Simulation summary

zincblende SiGe (space group F-43m), germanium vacancy defect, an ordered alloy, charge -2, spin 1, about D2d symmetry, nucleus: Ge with 4 Si at 2.41 to 2.51 Å, 2.51 Å from the atom with the most spin, mean of 4 alike by DD-PBE0 on HSE06 geometries (remark: a lower, rearranged state exists; the state is in doubt; the isotropic part lacks core polarization) → isotropic ⁷³Ge hyperfine coupling a -15.9 MHz, axial ⁷³Ge hyperfine coupling b (A∥ = a + 2b) -1.38 MHz
diamond-cubic Ge (space group Fd-3m), vacancy of Ge next to a vacancy of Ge, at the measured lattice, charge -1, spin 1/2, about Cs symmetry, nucleus: Ge with 3 Ge at 2.48 to 2.50 Å, with the most spin, mean of 2 alike by PBEsol on HSE06 geometries (remark: this charge is never the stable one; another electronic state than HSE06's; may be spin-contaminated; the isotropic part lacks core polarization) → isotropic ⁷³Ge hyperfine coupling a -82.7 MHz, axial ⁷³Ge hyperfine coupling b (A∥ = a + 2b) -4.06 MHz